Q: What does PBEsol ΔSCF on r2SCAN+rVV10 geometries give for a surface In atom (bonded to 5 O; 0.9 Å below the adsorbate-free surface's top heavy atom) beside intact adsorbed MoF6 on adsorbate-free In2O3(111) in the bixbyite structure (coverage 0.56 per nm²) (remark: its lab check passed, but had no case like this; partly dissociated, with a bond stretched by over 18%; its calibration, in a metal, may not carry over; at best metastable, as a reacted form is lower; a bond of the surface opens)?
A: The In 3d5/2 BE (vs. E_vac of the adsorbate-free surface, one-point calibration to experiment) is 449.38 eV.

Task: estimate the PBEsol ΔSCF on r2SCAN+rVV10 geometries result for a surface In atom (bonded to 3 As, and to Br of the adsorbate; 0.3 Å below the adsorbate-free surface's top heavy atom) beside reacted HBr (split into Br (on In) and H (on As)) on pristine In0.5Ga0.5As (110) facet (coverage 0.69 per nm²) (remark: its lab check passed, but had no case like this; the alloy is an ordered stand-in; its calibration, in a metal, may not carry over; other products may be lower).
Answer: In 3d5/2 BE (vs. E_vac of the adsorbate-free surface, one-point calibration to experiment) 448.75 eV